Simulation summary

Formula	Symmetry	Case	Method	Result
YInGa2O6	R3	-	LDA	average volume per atom 11.0 Å3/atom
HfMoNb2Si4	Pmmm	at 20 GPa	PBE	N(E) within ~0.2 eV of EF 0.510 states/eV per atom